r2SCAN run on ScNi4As2 (scandium nickel arsenide) in P42/mnm, tetragonal finished: energy of formation = -0.6 eV/atom
r²SCAN+rVV10 run on TlLa8Ga3N12 in P-1 finished: energy of formation = -1.2 eV/atom